Simulation summary

interstitial O near the monoclinic HfO₂(001)/amorphous SiO₂ interface, 2.1 Å into the monoclinic HfO2 from interface 1, bonded to 1 O at charge +2, bonded to 1 Hf + 2 Si at charge -2 by HSE06 (remark: one site in one model; a metastable level; includes a wider rearrangement of the stack; the defect moves or rebonds away from this site; its depth differs with its charge; this method missed its lab check) -> transition level above valence band of monoclinic HfO2 (+2/+1) 2.52 eV, transition level below conduction band of monoclinic HfO2 (+2/+1) 3.17 eV, transition level above valence band of amorphous SiO2 (+2/+1) 3.06 eV, transition level below conduction band of amorphous SiO2 (+2/+1) 4.41 eV